Simulation summary

In₂O₃ glass, reaction In-O + CH3OH → In-OCH3 + H-O of one molecule with one In-O bond, one scissile bond of 2.24 Å picked for a low-energy TS, attacked In centre bearing 5 O, departing O bearing 4 In at 97°, 101° and 135° to the scissile bond by PBE0-D3(BJ) on r²SCAN+rVV10 geometries (remark: a learned potential made the glass; the molecule falls apart with no barrier) => computed zone-centre energy gap of the cell at the product geometry 2.90 eV
WO₃ glass, reaction W-O + H2S → W-SH + H-O of one molecule with one W-O bond, attack at the W of one WO4 unit, 1.81 Å bond taken as typical, leaving O shared by 2 W with a bridging angle of 124° by PBE0-D3(BJ) on r²SCAN+rVV10 geometries (remark: a learned potential made the glass; its cells are open ones, with large voids) => computed band gap at Γ of the host cell before the molecule is added 4.34 eV, computed Γ-point electronic gap of the cell in the initial state (molecule in place, not yet reacted) 3.76 eV